| Formula | Space group | System | Theory | Result |
|---|---|---|---|---|
| SnGeSi$_{2}$O$_{8}$ | P3 | - | HSE06@PBE | calculated smallest direct gap 5.407 eV |
| C$_{6}$H$_{2}$Br$_{2}$N$_{2}$O | P2$_{1}$2$_{1}$2$_{1}$ | at 3 GPa | r²SCAN+D3(BJ) | electron band mass 3.21 mₑ |